Compound; Case; Theory; Remark; r(Ru···O) of the scissile bond in the transition structure [Å]; Modulus of the imaginary harmonic frequency of the transition structure on a rigid slab [cm⁻¹]; Q_ads^TS (Bader, net) [e]; ZPE correction to the forward barrier [eV]
the reaction RuO(dmpd)* → Ru(dmpd)* + O* on Ru(0001); dmpd: 2,4-dimethylpentadienyl; rev-vdW-DF2; the barrier may be far too high, as the path may not begin at the reactant's lowest pose; 2.49; 19; -0.99; 0.00